Simulation summary

AM05 run on NaO [P4/mmm] finished: formation energy per atom = -0.7 eV atom⁻¹; vs expt.: Na2O2 (P-62m): formation enthalpy = -510.9 kJ/mol (298 K)
SevenNet-0 (machine-learned potential) run on Gd₂Au₂GaAs [P6̄m2] finished: elastic stiffness c44 = 19.65 GPa
PBEsol run on LuBiAl₂O₆ [Fm3̄m], under 6 GPa pressure finished: V/N = 10 A^3/atom
r2SCAN run on MgPbTi₂O₆ [I4mm] finished: calculated minimum direct band gap = 3.136 eV
EAM (force field) run on Co₂Ni₂Cu [R3̄m] finished: V/N = 11 A^3/atom
HSE06 run on ilmenite NaSbO₃, +0.5% (0001) biaxial strain finished: calculated energy band gap = 4.4 eV; vs expt.: unstrained NaSbO3 (ilmenite, R-3): band gap = 3.6 eV
PBEsol run on Cu3Au-type TaIr₃, +1.5% (001) biaxial strain (remark: without LO-TO splitting) finished: highest phonon wavenumber at q = 0 (without LO–TO splitting) = 174 1/cm
LDA run on ordered GaP₀.₅As₀.₅ [Pm], (010) plane strained biaxially by +2.4%, remaining dimensions unchanged finished: mean distance to the closest neighbouring atom = 2.403 Å, minimum first-shell coordination distance d_min of P = 2.382 Å, longest P bond length in the first coordination shell = 2.423 Å
PBE0+D3(BJ) run on InGa2AlSb4 [R3m] finished: calculated energy band gap = 0.9 eV
PET-OMat-S (machine-learned potential) run on Cd3ZnSeTe3 [R3m], at 1 GPa finished: V/N = 32 A^3/atom
PBEsol run on SnGe₂O₆ [C2] finished: lattice parameter a = 9.122 Å, b lattice parameter = 4.941 Å, c = 5.874 Å, density = 4.516 g/cm^3, mean distance to the closest neighbouring atom = 1.775 Å, cell angle beta (conventional cell) = 90.17 deg
PET-OMat-S (machine-learned potential) run on Ga₅AlN₆ [R3], (0001) plane strained biaxially by -2.4%, remaining dimensions unchanged finished: energy difference ΔE with respect to the unstrained lattice = 19.52 meV/atom, average of the two in-plane principal stresses (tension taken as positive) = -11.87 GPa